| compound | symmetry | system | method | remark | result | measured |
|---|---|---|---|---|---|---|
| Sc3TaC2N2 | R-3m | - | r²SCAN, with independent particles | - | extinction coefficient k of the film at 248 nm 1.57; optical constant n of the film at a wavelength of 248 nm 2.65 | - |
| FeNiSi₄ | No. 123 | - | isotropic Eliashberg theory in r²SCAN | - | superconducting Tc within the isotropic approximation to Eliashberg theory 0.8 K | - |
| NiCu₂Al₆ | No. 139 | - | r2SCAN meta-GGA | - | phonon-limited resistivity at 300 K along the most conductive direction (r2SCAN) 4.70 micro-ohm cm; r2SCAN electrical resistivity anisotropy ratio (max/min) 1.12; phonon-limited resistivity at 77 K from the Ziman formula (r2SCAN) 0.46 micro-ohm cm; temperature coefficient of the phonon-limited resistivity at 300 K in r2SCAN 0.401 % per K; electron transport lifetime τtr at 300 K (Drude model, r2SCAN) 16.0 fs; r2SCAN plasma frequency 7.92 eV | - |
| (110)-oriented MgTiN₂ surface | No. 122 | - | r²SCAN+rVV10 | - | ionisation energy 4.5 eV | - |
| CdAl3As3Se | R3m | carriers: electrons | PBEsol, with the gap widened to HSE06's | - | ε∞ (scissor-corrected to the HSE06 gap) 8.1; ε_static (Eg widened to the HSE06 value) 10.7 | - |
| Th₂Te₅ | No. 12 | - | r²SCAN+D4 | - | shear modulus of elasticity 20 GPa; Young's modulus 50 GPa | - |
| Ca₂PbSiO₄I₂ | No. 2 | - | r²SCAN+rVV10 | - | magnetic moment per atom 0.0 μB/atom | - |
| Tl₂AgAl₃Si₃O₁₂ | No. 9 | temperature: 300 | DFT (PBEsol) | - | phonon thermal conductivity κph in the best heat-conducting direction at 300 K (Boltzmann transport, PBEsol functional) 1.07 W m⁻¹ K⁻¹; directionally averaged isotopically pure lattice thermal conductivity κ_lat at 300 K from the Boltzmann transport equation with the PBEsol functional 0.96 W m⁻¹ K⁻¹; PBEsol-BTE ratio of four-phonon to total scattering for heat-transporting modes at T = 300 K 27.5 %; phonon mean free path at 50% cumulative lattice thermal conductivity at 300 K (BTE, PBEsol) 2.0 nm; lattice thermal conductivity along the a axis at 300 K from the Boltzmann transport equation with the PBEsol functional 0.89 W m⁻¹ K⁻¹; lattice thermal conductivity along the b axis at 300 K from the Boltzmann transport equation with PBEsol 0.92 W m⁻¹ K⁻¹ | - |
| Na₂LiMnF₅ | No. 46 | - | r²SCAN+U | - | E_form -3.0 eV/atom | - |
| W₁₅Te₆Se₁₀S₁₄ | No. 143 | - | r²SCAN with independent particles and HSE06's gap | - | spread in the absorption edge across light polarizations 0.49 eV; independent-particle electronic dielectric constant 13.16; photovoltaic efficiency limit for an absorber thickness of 500 nm 32.7 %; absorption coefficient at 589 nm 10.28 per μm | - |
| Al2O3 | Cmc21 | (101) surface | r2SCAN meta-GGA | may be polar | γ_surf 1.4 J/m^2 | Al2O3 (phase not stated): mean surface energy = 0.905 J/m² (polycrystal) |
| La₂Cu₂O₅ | No. 62 | temperature: 300 | r²SCAN+U | without scattering by spins | lattice thermal conductivity along the most conductive direction at 300 K (BTE, r2SCAN+U) 7.22 W m⁻¹ K⁻¹; κl,avg (300 K, isotopically pure, BTE, r²SCAN+U) 6.65 W m⁻¹ K⁻¹; κph,a (300 K, r2SCAN+U BTE) 6.60 W m⁻¹ K⁻¹; b-axis κL at 300 K from the phonon BTE with r2SCAN+U 7.22 W m⁻¹ K⁻¹; lattice thermal conductivity along the c axis at 300 K (BTE, r2SCAN+U) 6.05 W m⁻¹ K⁻¹ | - |